Compound & Space group & Functional & Formation energy from the elements [eV/atom] \\
\hline
Sr5P4 (strontium phosphide) & Cmce, #64 & r2SCAN & -1.28 \\
ordered Na2Se0.5S0.5 & P4/mmm, #123 & r2SCAN & -1.27 \\
Rh3PdSi4 (rhodium palladium silicide) & R3, #146 & r2SCAN & -0.69 \\
Rb2AgNbS4 (rubidium silver niobium sulfide) & Fddd, #70 & r2SCAN & -1.18 \\
Ra2NbWO6 & Fm-3m & r2SCAN+U & -2.87 \\
K2NaBi & P63/mmc & r2SCAN+rVV10 & -0.53 \\
NSiTm3 & Cmcm, #63 & r2SCAN & -1.16 \\
RbSrLaI6 (rubidium strontium lanthanum iodide) & P312, #149 & r2SCAN+rVV10 & -1.75 \\